{"formula": "Al6As3SbP2", "sg": "Cm", "xc": "DFT (PBE)", "remark": "doubtful: it includes the strain energy of another functional's geometry", "formation energy referenced to the R3m phases of Al2AsSb and Al2AsP [meV atom⁻¹]": 1.718}